ordered InTe₀.₁₂₅S₀.₁₂₅Se₀.₇₅ in Cm ((100) plane strained biaxially by +1.6%) was studied in r2SCAN+D3(BJ), where its V/N equals 31 A^3/atom. KBiGe₂O₆ in I4̄2m was studied in LDA+U, where its V/N equals 11 A^3/atom. MnCuCd₂ in P4/mmm ((001) plane strained biaxially by +1.2%) was studied in GGA-PBE, where its V/N equals 17 A^3/atom. Within SevenNet-l3i5 (machine-learned potential), W2GeSi3 in Pm (+3% uniaxial strain along [001]) is found to have a V/N of 14 A^3/atom.